DFT results

hybrid DFT (HSE06) run on Hf4NiSi (space group P4/mcc, #124), (101)-oriented surface, film thickness 8.0 Å finished: calculated E_gap = 0.00 eV
DFT-PBEsol run on Hf3TaSb4 (space group R3, #146) finished: heat of formation = -0.48 eV atom⁻¹
hybrid DFT (HSE06) run on HfTiNi2GaBi (space group Fdd2, #43) finished: formation energy referenced to the I-42d phases of Hf2Ni2GaBi and Ti2Ni2GaBi = 9.639 meV/atom
DFT (r2SCAN) run on Sr3Al3Ge2SbO14 (space group P321, #150), Ag substitutional on Sr (Ag_{Sr}), 1-in-6 replacement finished: a-axis length = 8.290 Å, lattice parameter c = 5.034 Å, average of the 8 shortest interatomic distances from the doping site = 2.640 Å, volume change per atom = -0.912 %
DFT-PBEsol run on MgSnP2O8 (space group C2/m, #12), Bi substitutional on Sn (Bi_{Sn}), 1-in-4 replacement finished: M_tot per cell = 0.999 μB, max. atomic spin moment ms = 0.129 μB
DFT-PBEsol run on Ti3Ga2N (space group P4132, #213), P substitutional on N (P_{N}), 1-in-4 replacement finished: mean density of states in a window of roughly ±0.4 eV centred on EF = 0.655 states/eV per atom
r²SCAN+rVV10 run on AgNi2GaF8 (space group Cmmm, #65), (010)-oriented surface, film thickness 10.1 Å finished: magnetic moment per atom = 0.33 Bohr magnetons per atom
hybrid DFT (HSE06) run on Pd2TeSe6 (space group P-31m, #162), (11-20)-oriented surface, film thickness 13.4 Å finished: VBM depth below vacuum = 5.40 eV
hybrid DFT (HSE06) run on NaMgIrH6 (space group F-43m, #216), Mn substitutional on Ir (Mn_{Ir}), 1-in-4 replacement finished: substitution energy E_sub = 3.69 eV
DFT (r2SCAN) run on FeCo2Pd2 (space group P-1, #2) finished: mean density of states in a window of roughly ±0.4 eV centred on EF = 0.824 states/eV per atom, near-EF spin polarization = -69.15 %, max. atomic spin moment ms = 3.026 μB
r²SCAN+D4 run on Cs4AuHCl2 (space group P2/m, #10), Te substitutional on Cl (Te_{Cl}) (site 1 of 2), 1-in-8 replacement finished: M_tot per cell = 1 μB, max. atomic spin moment ms = 0.757 μB
HISS run on Ti2Ni2GeSi (space group Pmc21, #26), (010)-oriented surface, film thickness 14.0 Å finished: work function φ = 3.90 eV